DFT results

With DFT (r2SCAN), we obtain for Cu on Ru's site in Ru in P63/mmc a q_Bader(Cu) of 0.08 e, an atomic magnetic moment of copper of 0.0 μB, an Ω_rel of -1.3 Å3 and a nearest Cu–Ru separation of 2.65 Å.